| Crystal | Space group | Case | Theory | Remark | Surface energy [J/m2] | experimental value |
|---|---|---|---|---|---|---|
| MgPd2Al2 | P-3m1 | (01-11) surface | r²SCAN | - | 1.2 | - |
| cubic Rh3HfC | Pm-3m, #221 | (1 1 1) surface plane | r²SCAN | - | 1.3 | - |
| cubic La3Sb | Pm-3m, #221 | (1 0 0) surface plane | r²SCAN | - | 0.8 | - |
| orthorhombic BeMo | Cmcm, #63 | (0 4 1) surface plane | r²SCAN | - | 3.4 | - |
| orthorhombic Ir2MoNb | Pmm2, #25 | (1 1 0) surface plane | r²SCAN | - | 2.8 | - |
| WMoB2 | Amm2 | (001) surface | r²SCAN | - | 2.7 | - |
| tetragonal Pd2ScSi2 | I4/mmm, #139 | (1 0 1) surface plane | r²SCAN | - | 1.6 | - |
| YRu2Ge2 | I4/mmm | (001) surface, another cut | r²SCAN | - | 1.4 | - |
| rhombohedral NbHfC2 | R-3m, #166 | (10-14) surface plane | r²SCAN | - | 1.7 | - |
| tetragonal La2Sb | I4/mmm, #139 | (0 0 1) surface plane | GGA-PBE | - | 0.6 | - |
| cubic Ir2Ac | Fd-3m, #227 | (1 1 1) surface plane, alternate slab termination | r²SCAN | - | 1.6 | - |
| cubic ReO3 | - | (1 1 0) surface plane | GGA-PBE | - | 0.8 | - |
| orthorhombic CuNa2P | Cmcm, #63 | (1 0 0) surface plane | r²SCAN | - | 0.5 | - |
| rocksalt YTe | Fm-3m, #225 | (1 0 0) surface plane | GGA-PBE | - | 0.2 | - |
| cubic InLa3B | Pm-3m, #221 | (2 2 1) surface plane | r²SCAN | - | 0.8 | - |
| orthorhombic Os3Ni2Ti3Hf2 | Pmma, #51 | (0 0 1) surface plane, NM calculation | r²SCAN | - | 1.8 | - |
| cubic Re3V | Pm-3n, #223 | (1 0 0) surface plane, alternate slab termination | r²SCAN | - | 3.1 | - |
| trigonal LuNd2Li3Se2S4 | P-3m1, #164 | (0001) surface plane, alternate slab termination | r²SCAN | may be polar | 1.0 | - |
| tetragonal Al3Ti5 | I4/mmm, #139 | (1 0 1) surface plane | r²SCAN | - | 2.1 | - |
| ScOs | Pm-3m | (110) surface | r²SCAN | - | 2.1 | - |
| cubic Re2NbZr | Fm-3m, #225 | (3 1 1) surface plane | r²SCAN | - | 3.2 | - |
| cubic AlNbNi2 | Fm-3m, #225 | (3 1 1) surface plane, NM calculation | r²SCAN | - | 2.5 | - |
| cubic K | Im-3m, #229 | (1 1 0) surface plane | r²SCAN+rVV10 | - | 0.1 | K (bcc, Im-3m): mean surface energy = 0.149 J/m² |